Computed values

compound  space group  case  theory  remark  conduction-band effective mass [m_0]  observed
InBN₂  P4̄m2  -  SCAN  -  0.18  -
Al₆GaSb₇  R3m  -  r2SCAN meta-GGA  -  0.09  -
B2 CsI  -  pressurized to 4 GPa  DFT (PBEsol)  -  0.45  CsI (CsCl type, Pm-3m) at ambient pressure: electron mass 0.96 m_e (polaron mass)
Sn₅CdO₆  Pm  -  rVV10  doubtful  0.68  -
GaIn₂P₃  I4̄m2  biaxially strained by -2% in the (110) plane  TASK  -  0.19  -
CdSnO2  P4mm  -  rev-vdW-DF2  -  0.38  -
Al₂MgS₂Se₂  R3̄m  biaxially strained by -0.8% in the (0001) plane  SCAN  -  0.43  -
SrCaGaSbO6  I-4  -  r2SCAN meta-GGA  -  0.33  -
Sn₂PbBaO₆  Amm2  -  PBE+D3(BJ)  -  0.24  -
α-AlLiO₂  R3̄m  -  PW91  -  0.54  -
ordered Ge₀.₂₅Si₀.₇₅O₂  P3  -4.5% strain along [11̄00], no Poisson relaxation  DFT (PBE)  -  0.70  -
BaCdW2O8  I-4  -  DFT-LDA  -  0.80  -
B1 LiCl  -  pressurized to 6 GPa  RPBE  -  0.42  -
ScInN2  P3m1  -  DFT-LDA  -  0.21  -
ordered Sn₀.₅Ge₀.₅Se  -  2D form, in-plane ε_xx = ε_yy = +2.4%  PW91  doubtful  0.23  -
2H-GaAgO₂  -  -  PBE+D3  -  0.30  -